tetragonal BaCoO$_2$ (I-42d) / r2SCAN / magnetization M 0.00 μB/atom
trigonal Sn$_2$GeTe$_3$ (P-3m1) / r2SCAN+rVV10 / magnetization M 0.00 μB/atom
orthorhombic Na$_5$InS$_4$ (P2$_1$2$_1$2) / r2SCAN / magnetization M 0.00 μB/atom
hexagonal LuCo$_3$B$_2$ (P6/mmm) / r2SCAN / magnetization M 0.05 μB/atom
orthorhombic Rh$_5$Si$_3$ (Pbam) / r2SCAN / magnetization M 0.00 μB/atom
Mn4AsBr5 (C2) / r2SCAN+U+rVV10 / magnetization M 0.00 μB/atom
tetragonal YOBr (P4/nmm) / PBE / magnetization M 0.00 μB/atom
tetragonal CrHSeS (I4$_1$md) / PBE / magnetization M 0.75 μB/atom
cubic GdPtCu$_4$ (F-43m) / PBE / magnetization M 1.22 μB/atom
rhombohedral La$_2$Ti$_2$Ta$_2$N$_5$ (R-3m) / r2SCAN / magnetization M 0.00 μB/atom
triclinic Hg$_2$PtBr$_6$ (P-1) / r2SCAN+rVV10 / magnetization M 0.00 μB/atom
monoclinic N$_2$SeS$_2$O$_2$ (C2/c) / r2SCAN+D4 / magnetization M 0.00 μB/atom
Co2CrO6 (P-31m) / r2SCAN+rVV10 (remark: the magnetic order is undecided) / magnetization M 0.00 μB/atom
tetragonal YTiGe (P4/nmm) / r2SCAN+rVV10 / magnetization M 0.16 μB/atom
Tl2LuYTe4 (I-42m) / HSEsol / magnetization M 0.00 μB/atom
tetragonal Cu$_4$TiS$_4$ (I-42m) / HSEsol / magnetization M 0.00 μB/atom
monoclinic Ra$_2$BiO$_3$I (P2$_1$) / r2SCAN+rVV10 / magnetization M 0.00 μB/atom
NaPdTl (Fmmm) / r2SCAN / magnetization M 0.00 μB/atom
triclinic Cs$_2$AgTaS$_4$ (P-1) / r2SCAN+rVV10 / magnetization M 0.00 μB/atom
monoclinic Y$_4$Mg$_2$Se$_3$S$_5$ (Cm) / r2SCAN / magnetization M 0.00 μB/atom
tetragonal CsBC$_2$N$_4$ (I-42d) / r2SCAN+rVV10 / magnetization M 0.00 μB/atom
L21 Co$_2$MnAl / PBE / magnetization M 1.00 μB/atom [experiment: saturation moment per atom = 1.01 μB (bulk)]
hexagonal Ru$_7$B$_3$ (P6$_3$mc) / r2SCAN / magnetization M 0.00 μB/atom
cubic WC / r2SCAN+rVV10 / magnetization M 0.00 μB/atom
LuAsS (Pnma) / r2SCAN / magnetization M 0.00 μB/atom
monoclinic CrB$_2$O$_4$ (P2$_1$/c) / r2SCAN+U (remark: the magnetic order is undecided) / magnetization M 0.57 μB/atom
AgScSe2 (R-3m) / r2SCAN+D4 / magnetization M 0.00 μB/atom
tetragonal BeCoSiO$_4$ (I-4) / r2SCAN+U / magnetization M 0.00 μB/atom
orthorhombic CoFeGaO$_4$ (Imma) / r2SCAN+U / magnetization M 0.00 μB/atom [experiment: CoFeGaO4 (spinel, Fd-3m): saturation moment per atom = 0.55 μB (slowly cooled)]
monoclinic BaBiO(BO$_3$) (C2/m) / r2SCAN / magnetization M 0.00 μB/atom
orthorhombic Li$_2$Ru (Ibam) / r2SCAN+rVV10 / magnetization M 0.00 μB/atom
BeHPO₄·6H₂O (P1) / r2SCAN+rVV10 / magnetization M 0.00 μB/atom